Simulation summary

| formula | system | theory | remark | photon energy at which the O K-edge absorption cross section first reaches 0.25 Mb [eV] | O K-edge XAS centroid (528–548 eV) [eV] | O K-edge NEXAFS peak position (1st of 2) [eV] | O K-edge absorption peak energy (2nd of 2 peaks) [eV] |
|---|---|---|---|---|---|---|---|
| amorphous In-Ga-Zn oxide (In:Ga:Zn = 1:3:6) | O atom (neighbours Ga at 1.83 Å (which has 4 O), Zn at 1.94 Å (4 O), In at 2.18 Å (5 O)), defect-free, quenched sample 3, 1 eV broadening, energy scale calibrated to ZnO's measured peak | r2SCAN with half a core hole | such values missed their lab check; a learned potential made the glass | 532.01 | 538.47 | 535.2 | 537.4 |